Computed values

compound & space group & case & theory & calculated band gap [eV] \\
\hline
PdAuAg & - & (100) film, approximately 9 Å thick, indexed in the ordered unit cell, with Cu on the outermost Ag sites & HSE06 & 0.00 \\
FeRh4ZnPb2 & P4/mmm & - & optB88-vdW & 0.00 \\
CuAu5Sn4 & - & (110) film, about 12 Å thick, with In for the outermost Sn & r2SCAN & 0.00 \\
(110)-oriented tetragonal FeCoNi3 surface & I4mm & 3.5 Å thick film & PBEsol & 0.00 \\